Calculated properties

PBEsol predicts that the (11-20) As4B5Sb surface in R3m, No. 160 (t_film = 6.9 Å) has a VBM depth below vacuum of 5.12 eV.
r2SCAN predicts that the point defect Hf_Ba in Ba2Nb5O9 in P4/mmm, No. 123 (1 out of 4) has a substitution energy E_sub of 5.14 eV.
PBEsol+D3(BJ) gives a nanosheet of GaInSe3 in C2/m, No. 12 (2-layer) an electron affinity χ of 5.12 eV.
r2SCAN gives the point defect Ga_Si in AlFe6Si in P4/mmm, No. 123 (1 out of 4) a density of states N(E) averaged over approximately EF ± 0.4 eV of 0.432 states/eV per atom, a spin polarisation in the vicinity of the Fermi level of -20.21 %, a total spin magnetic moment of the cell of 57.59 μB and a maximum atom-resolved spin moment of 2.602 μB.
r2SCAN predicts that the point defect Al_Sb^{0} in AlAsInSb in P3m1, No. 156 (36-atom supercell) has an average outward displacement of the defect's nearest neighbors of -0.067 Å and a largest atomic shift in the host crystal of 0.163 Å.
HSE06 gives the (100) Ga3In2Sb5 surface in I-4m2, No. 119 (t_film = 4.4 Å) a VBM depth below vacuum of 5.07 eV.
HISS predicts that Cd8GaP15 in P1, No. 1 has a calculated max. energy gap near EF of 1.087 eV and a calculated highest occupied to lowest unoccupied eigenvalue gap of 1.087 eV.
r2SCAN+D4 predicts that the point defect F_N in Al6C3N2 in R-3m, No. 166 (1 out of 8) (remark: doubtful: it includes the strain energy of another functional's geometry) has a substitution energy E_sub of 0.39 eV.